Calculated properties

Compound  Case  Functional  Remark  Attacked-La Bader charge [e]  Bader charge q(O) of the leaving atom [e]  Bader effective charge of the N atom originating from the molecule [e]  Bader charge on the transferred H atom [e]
non-crystalline La$_{2}$Hf$_{2}$O$_{7}$  reaction La-O + NH3 → La-NH2 + H-O of one molecule with one La-O bond, at one 2.57 Å bond picked as typical, with the attacked La bonded to 6 O, and the leaving O to 4 La at angles of 97°, 98° and 146° to the bond, at the transition state  r²SCAN+rVV10  a learned potential made the glass; other bonds change too; the attacked bond doesn't fully break; a higher saddle may lie on the way  2.13  -1.28  -1.39  0.52